Calculated properties

When Al2As2Sr (space group No. 194) is calculated with PBEsol+D3(BJ) (remark: doubtful: the gap is so narrow that the bands may be crossed or inverted), the calculated band gap is 0.12 eV.
When BiMgRb (space group No. 129) is calculated with HSE06, the calculated band gap is 0.86 eV.
When Au2Nb2V (space group No. 139) is calculated with BLYP, the calculated band gap is 0.00 eV.
When the (100) surface of HfGeO4 (space group P-421m) (11.6 Å film) is calculated with TASK, the calculated band gap is 4.77 eV.